Bi₄As₂S₃ in C2/m, no. 12 was studied in HSE06+D3, where its calculated band-gap energy equals 0.18 eV.
Within r²SCAN+U+rVV10, VN2O7 in P-1 is found to have a density of 2.36 g/cm3 and a ΔE vs. competing phases of 35 meV atom⁻¹.
BaVS₃ in Cmcm, no. 63 was studied in r²SCAN+U+rVV10, where its largest site-resolved magnetic moment equals 1.02 μB, its volume magnetization μ0M equals 0.00 T and its energy advantage of parallel spin alignment over the best alternative arrangement equals -1 meV per magnetic atom.
Within r²SCAN, KNbF₆ in Fm3̄m, no. 225 is found to have a density of 2.17 g/cm3, a ΔE vs. competing phases of 13 meV atom⁻¹ and a crystal binding energy relative to isolated atoms of 4.96 eV/atom.
Within r²SCAN, SmRu₂Si₂ in I4/mmm, no. 139 (spin polarisation off) is found to have a volume of 16.9 Å³/atom.
Within GGA-PBEsol, Tm₂OsTe in P6₃/mmc, no. 194 is found to have a volume of 24.6 Å³/atom.
Mn₃S₄ in C2/m, no. 12 was studied in r²SCAN+rVV10, where its calculated band-gap energy equals 0.00 eV.
The (101) surface of SrTa₂H₇ in I4₁md, no. 109 was studied in r²SCAN, where its surface energy equals 0.92 J/m².
LiFe4GaO8 in F-43m was studied in r²SCAN+U, where its formation energy from the elements equals -1.82 eV/atom.
Ti₃Nb₂Mn₆Zn in P1̄, no. 2 was studied in r²SCAN, where its largest site-resolved magnetic moment equals 3.13 μB, its volume magnetization μ0M equals 0.00 T and its magnitude of the spin polarisation P at the Fermi energy equals 0.00 %.
Within r²SCANh, MgVO2 in C2/m is found to have a formation energy from the elements of -2.72 eV/atom.
Within r²SCAN, the (101) surface of ScAsS in Pnma is found to have a surface energy of 0.92 J/m².